Calculated properties

Q: What does r2SCAN on HSE06 geometries give for the Ti-B pair (Ti$_{\mathrm{Si}}$–B$_{\mathrm{Si}}$) in β-Si$_{3}$N$_{4}$ (charge 0, spin 1/2, about Cs symmetry, nucleus: Si with 4 N at 1.70 to 1.78 Å, 1.78 Å from the atom with the most spin)?
A: The net spin on the atom (in its Voronoi cell) is 0.002 electrons.

Q: What does HSE06 + one-dimensional multiphonon theory give for the H-C pair (H$_{\mathrm{i}}$–C$_{\mathrm{O}}$) in bixbyite In$_{2}$O$_{3}$ (No. 206) (spin-polarized, total moment 0 μB at charge state +3 and 1 μB at charge state +2, not the lowest-energy structure but a metastable one at charge state +3) (remark: it has rearranged away from the named sites; one charge is never the lowest (negative U); from an extrapolated curve; other routes probably dominate; such values missed their lab check badly, and real capture can be far faster)?
A: The direct multiphonon capture cross-section at 300 K (electron capture at charge +3) is 2.7e-15 cm², the direct multiphonon capture cross-section at 150 K (electron capture at charge +3) is 6.7e-15 cm², the direct multiphonon capture cross-section at 450 K (electron capture at charge +3) is 1.5e-15 cm², the direct multiphonon capture coefficient at 300 K (electron capture at charge +3) is 6.7e-08 cm³/s and the activation energy of the capture cross-section near 300 K (electron capture at charge +3) is -0.04 eV.

Task: estimate the rev-vdW-DF2 result for Ru(chd)(CO)3 adsorbed on Ru(10-15) precovered with 1.2 chd per nm² (1.69 nm² cell, chd: 1,3-cyclohexadiene) (remark: this method missed its lab check on clean surfaces; an adsorbed state may be short-lived).
Answer: adsorption energy (negative if bound) -3.85 eV

Task: estimate the r2SCAN+rVV10//rev-vdW-DF2 result for the fragmentation of surface-bound SiH$_{3}$CH$_{3}$ into CH$_{3}$ and SiH$_{3}$ adsorbates on Si-terminated CoSi$_{2}$(111) after preadsorption of 5.4 × 10¹⁴ Co atoms/cm² (surface cell area 1.12 nm²) (remark: the same calculation in rev-vdW-DF2 missed its lab check on clean surfaces' barriers; may include the slab's own magnetism; only an estimate, as no saddle converged; it binds differently on the clean surface).
Answer: energy of the transition state less that on the clean surface, both relative to the gas -2.57 eV

Task: estimate the binary-encounter-Bethe (BEB) theory on G0W0 levels//ωB97X-D3(BJ) result for gaseous RhMe(CO)2 (name: dicarbonyl(methyl)rhodium) (remark: not checked against measurements).
Answer: peak total electron-impact ionization cross section 16.1 Å² and electron energy at the peak of the ionization cross section 81 eV

Q: What does HSE06 give for Pt on Si's site next to S on Si's site in diamond cubic Si (Fd-3m) (charge 0, spin 1, about C3v symmetry, nucleus: S with 3 Si at 2.32 Å and 1 Pt at 2.42 Å, part of the defect, 2.42 Å from the atom with the most spin) (remark: the ground state is unsure; sensitive to the k-mesh; rough, as it's sensitive to the k-mesh; the isotropic part lacks core polarization)?
A: The isotropic ³³S hyperfine coupling a is -5.38 MHz and the axial ³³S hyperfine coupling b (A∥ = a + 2b) is -0.69 MHz.

Task: estimate the DD-r2SCAN result for Ni on La's site in hexagonal La2O3 (P-3m1) (net spin 5 μB at charge +2 and 4 μB at charge +1) (remark: the same atoms are lower as another defect; the spin is unsure; one vibration describes it poorly; the host also self-traps holes; from an extrapolated curve; such barriers missed their lab check, and real ones can be far lower).
Answer: classical capture barrier from the configuration-coordinate curves (hole capture at charge +1) 0.00 eV

Q: What does HSE06 on r2SCAN+rVV10 geometries give for polar o-ZrO$_{2}$ co-doped on the cation sublattice with Y (6.25%) and Mo (3.12%) (σ = 0, Zr$_{29}$Y$_{2}$MoO$_{64}$ SQS (one configuration), lowest path found for P reversal of 32 f.u., no constraint on the path) (remark: not checked against measurements)?
A: The switching barrier is 15.1 meV per formula unit.

Task: estimate the PBEsol on r2SCAN geometries result for diffusion of interstitial Re in ZrSi$_{2}$ (No. 63) (lattice parameters ordered b > a > c) (remark: not checked against measurements).
Answer: migration barrier (within the (010) plane) 3.52 eV, upper bound on the migration barrier (in all three dimensions) 6.11 eV and solution energy at the highest saddle (against bulk Re) 4.38 eV

Task: estimate the PBE0-D3(BJ)//ωB97X-D3(BJ) result for the gas-phase dissociative ionization e⁻ + Cr(C6H6)(CO)3 → Cr(C6H6)(CO)2⁺ + CO + 2 e⁻ (remark: not checked against measurements; the double hybrid and the other functionals disagree).
Answer: thermochemical threshold energy at 0 K 8.15 eV

Q: What does DD-PBE0 on HSE06 geometries give for an As substitutional on Ge (As$_{\mathrm{Ge}}$) in rutile GeO$_{2}$ (No. 136) (charge 0, spin 1/2, about D2h symmetry, nucleus: Ge with 6 O at 1.87 to 1.92 Å, 2.9 Å from the atom with the most spin, mean of 2 alike) (remark: this charge is never the stable one; the sign means little, as η is near 1)?
A: The quadrupole coupling eQVzz/h of ⁷³Ge is 17.7 MHz.

Task: estimate the ωB97M-V/C-PCM//B3LYP-D4 result for the aqueous cleavage of the Si-N bond of Si(NH2)(OH)2-NHSiH3 (a cluster model of silicon nitride) by two HF (3 further explicit waters, etchant at 1 mol/L, its parts already together, associative path) (remark: this method missed its lab check).
Answer: Gibbs energy of the reactant complex relative to the separated reactants (25 °C) -11.0 kJ/mol, Gibbs energy of the first transition state relative to the separated reactants (Si-F forms and H transfer, 25 °C) 8.7 kJ/mol, Gibbs energy of the first intermediate relative to the separated reactants (adduct, 25 °C) -41.1 kJ/mol, Gibbs energy of the second transition state relative to the separated reactants (2 H transfers, 25 °C) -5.0 kJ/mol, Gibbs energy of the second intermediate relative to the separated reactants (adduct, 25 °C) -45.6 kJ/mol and Gibbs energy of the product complex relative to the separated reactants (25 °C) -92.6 kJ/mol

Task: estimate the harmonic transition-state theory on RPBE//rev-vdW-DF2 result for the Si$_{2}$H$_{6}$* → SiH$_{3}$SiH$_{2}$* + H* step on a NiSi(111) slab with Ni/Si termination and 1.3 iPr-amd per nm² already adsorbed (1.54 nm² cell, iPr-amd: N,N'-diisopropylacetamidinate) (remark: an adsorbed state may be short-lived; the layer rearranges into a higher form than its reference, and a lower one may exist; the barrier may be far too high, as the top wasn't joined to the reactant; no saddle, as the path falls straight to the products; the reactant is unbound in this method, so this means little).
Answer: log10 of the forward rate constant in s⁻¹ (200 °C) 4.2, log10 of the forward rate constant in s⁻¹ (300 °C) 5.6 and log10 of the forward rate constant in s⁻¹ (400 °C) 6.5

Task: estimate the ωB97M-V//ωB97X-D3(BJ) result for the gas-phase ion-pair formation e⁻ + Mn(OH)(acac) → Mn(acac)⁺ + OH⁻ + e⁻ (acac: acetylacetonato) (remark: not checked against measurements).
Answer: thermochemical threshold energy at 0 K 8.85 eV

Task: estimate the HISS + transition-state theory with r2SCAN prefactors result for a substitutional H on an O site in amorphous tin zinc oxide (Sn/Zn = 1/1) (averaged over sites) (remark: a learned potential made the glass; not checked against measurements; in r2SCAN it would probably ionise first at some sites).
Answer: log10 of the lowest-barrier hop's rate per second (charge +1, from H on metal to a hydroxyl, at 100 °C) -1.0, log10 of the lowest-barrier hop's rate per second (charge +1, from H on metal to a hydroxyl, at 250 °C) 3.0 and log10 of the lowest-barrier hop's rate per second (charge +1, from H on metal to a hydroxyl, at 400 °C) 5.3

Q: What does r2SCAN with semicore states give for an In atom (bonded to 6 O at 2.10 to 2.34 Å) in In-Zn-O in the amorphous phase (In:Zn at. ratio 1:2) (pristine structure from quench run 5) (remark: such values missed their lab check, which had only other elements; a learned potential made the glass)?
A: The quadrupole coupling C_Q of ¹¹⁵In is 199 MHz.

Q: What does PBEsol at r2SCAN's lattice give for the Y-Si pair (Y$_{\mathrm{Al}}$–Si$_{\mathrm{Al}}$) in wurtzite AlN (No. 186) (charge 0, C1 symmetry, atom: the defect's Si, with 4 N as neighbours)?
A: The single-atom (Einstein) wavenumber (stiffest axis, with all other atoms held) is 554 cm-1.

Q: What does harmonic transition-state theory on RPBE//rev-vdW-DF2 give for the reaction MoI4* + Si* → MoI3* + SiI* on Si-terminated tetragonal MoSi2(112) precovered with 16.9 Si per nm² (1.24 nm² cell) (remark: the surface itself rearranges; the layer rearranges into a lower form than its reference; the layer has a lower arrangement that the search missed; the barrier may be too high, as the path starts above the reactants' lowest state; may be too fast, as any rise to the separated fragments isn't counted)?
A: The log10 of the forward rate constant in s⁻¹ (200 °C, per site at unit coverages) is 1.7, the log10 of the forward rate constant in s⁻¹ (300 °C, per site at unit coverages) is 3.7 and the log10 of the forward rate constant in s⁻¹ (400 °C, per site at unit coverages) is 5.0.

Q: What does TASK give for Si on Hf's site near the interface of monoclinic HfO2(001) on amorphous SiO2 (site 0.4 Å inside monoclinic HfO$_{2}$, counted from interface 2, coordinated to 7 O) (remark: one site in one model; includes a wider rearrangement of the stack; not converged with the cell's size; the same calculation in HSE06 missed its lab check)?
A: The effective correlation energy U (charge -1) is -0.23 eV.

Task: estimate the r2SCAN result for interstitial O next to interstitial O in beta-Ga2O3 (C2/m) (charge 0, at a 3-fold site of O, C1 but nearly Cs symmetry).
Answer: bond length O-O (the 2nd shortest at the defect, 80-site cell, one k-point) 1.473 Å, bond length O-O (the shortest at the defect, 80-site cell, one k-point) 1.472 Å and net spin moment 0 μB

Task: estimate the HISS result for an In dangling bond (backed by two As and two O) with added Cl near the interface of Al2O3 on In-terminated InAs(001) (1.0 Å into InAs from interface 1 (cation-terminated top (001) face of InAs, in contact with Al$_{2}$O$_{3}$)) (remark: one site in one model; the site was built around H, so may be tight; a lower structure may be missing; the passivant also bonds to other atoms; includes a wider rearrangement of the stack; not checked against measurements).
Answer: passivation reaction energy (negative if exothermic) exchanging atoms with Cl2 molecules (Fermi level at mid-gap of InAs) 0.31 eV and passivation reaction energy (negative if exothermic) from HCl, releasing 1/2 H2 (Fermi level at mid-gap of InAs) 1.33 eV

Q: What does HSE06 give for O_i near the SiO$_{2}$/Si$_{0.5}$Ge$_{0.5}$(001) interface, Si$_{0.5}$Ge$_{0.5}$ coherently strained to Si (depth 1.7 Å in Si$_{0.5}$Ge$_{0.5}$ (interface 1), 2-fold Si coordination for q = 0, 3-fold for q = -2) (remark: one site in one model; shallow levels aren't counted)?
A: The stable charge across the gap of Si0.5Ge0.5 is 0.00 e.

Q: What does HSE06 give for tetragonal P42/nmc ZrO$_{2}$ with Ga and V substituting 9.38% and 9.38% of the cations, respectively (relaxed lattice parameters and positions (zero stress), one Zr$_{26}$Ga$_{3}$V$_{3}$O$_{64}$ SQS, no configurational averaging) (remark: not checked against measurements; the tetragonal cell is distorted, and is tetragonal only on average)?
A: The shortest edge of the pseudocubic cell is 5.038 Å, the middle edge of the pseudocubic cell is 5.063 Å and the longest edge of the pseudocubic cell is 5.297 Å.

Task: estimate the r2SCAN result for an O atom (bonded to 1 Ga and 3 Zn; 2.54 Å from the defect) at an O vacancy (charge 0; the missing O was bonded to 3 Ga; nearest metals Ga at 1.6 Å, Ga at 2.5 Å, Zn at 2.6 Å, Ga at 2.6 Å and Ga at 3.3 Å) in amorphous In-Ga-Zn oxide (In:Ga:Zn = 1:3:2) (remark: not checked against measurements; a learned potential made the glass; with the core hole its sign may differ).
Answer: initial-state O 1s binding-energy shift (relative to its element's mean in the defect-free film) 0.16 eV and initial-state O 1s binding-energy shift (relative to the same atom without the defect) 0.26 eV